Computed values

Within DFT-r2SCAN, Ta2NbN3 (space group Imm2) (-1.2% biaxial strain in the (001) plane) is found to have a maximum first-shell bond length around tantalum of 2.161 angstrom and a strain component in the direction normal to (001) of 0.837 %.
Within DFT-PBEsol, Al2TaNbO8 (space group Cm) (-3% uniaxial strain along [010]) is found to have a maximum first-shell bond length around tantalum of 2.271 angstrom and a mean ε_trans of 0.849 %.